* CaMg(100) (Cmmm, orthorhombic), 3.9-Å-thick slab: DFT-PBE mean distance to the nearest neighbour 3.340 Å, distance between the film's outermost nuclei 2.720 Å, shortest distance between two atoms 3.136 Å
* collapsed tetragonal CaFe2As2(101), 11.0-Å-thick slab: DFT-PBEsol (remark: doubtful) mean distance to the nearest neighbour 2.407 Å, distance between the film's outermost nuclei 10.13 Å, shortest distance between two atoms 2.221 Å
* vacancy-ordered double perovskite Rb2TeCl6(111) (Fm-3m, cubic), 18.3-Å-thick slab: DFT-r2SCAN mean distance to the nearest neighbour 2.771 Å, distance between the film's outermost nuclei 14.81 Å, shortest distance between two atoms 2.535 Å
* TaNbWSe4S2 (Cm, monoclinic), 2D sheet, number of layers: 2: PBE+D3(BJ) mean distance to the nearest neighbour 2.491 Å, height between the outermost atoms 9.743 Å, mean spacing of the layers 6.230 Å
* Fe2Co3 (C2/m), (001) surface, 7.9 Å film: DFT-PBEsol mean distance to the nearest neighbour 2.364 Å, distance between the film's outermost nuclei 6.715 Å, shortest distance between two atoms 2.306 Å
* AlAs (Pa-3), (001) surface, 7.0 Å film: DFT-r2SCAN mean distance to the nearest neighbour 2.415 Å, distance between the film's outermost nuclei 6.175 Å, shortest distance between two atoms 2.395 Å
* TaNbC(11-20) (P3m1, trigonal), 7.8-Å-thick slab: DFT-PBE mean distance to the nearest neighbour 2.126 Å, distance between the film's outermost nuclei 6.124 Å, shortest distance between two atoms 2.092 Å
* double perovskite Cs2AgInF6 (Fm-3m), (110) surface, 12.7 Å film: DFT-PBEsol mean distance to the nearest neighbour 2.298 Å, distance between the film's outermost nuclei 12.06 Å, shortest distance between two atoms 2.014 Å
* monoclinic CoSb2 (P21/c), (001) surface, 5.8 Å film: DFT-PBEsol mean distance to the nearest neighbour 2.427 Å, distance between the film's outermost nuclei 3.429 Å, shortest distance between two atoms 2.402 Å
* BeFeNi2(110) (P4/mmm, tetragonal), 7.2-Å-thick slab: DFT-PBE mean distance to the nearest neighbour 2.290 Å, distance between the film's outermost nuclei 5.345 Å, shortest distance between two atoms 2.204 Å
* Sr4Bi2O(100) (I4/mmm, tetragonal), 7.6-Å-thick slab: DFT-PBE mean distance to the nearest neighbour 2.899 Å, distance between the film's outermost nuclei 5.428 Å, shortest distance between two atoms 2.463 Å
* ε-FeSi-type NiSi(001), 6.7-Å-thick slab: DFT-PBEsol mean distance to the nearest neighbour 2.303 Å, distance between the film's outermost nuclei 5.316 Å, shortest distance between two atoms 2.270 Å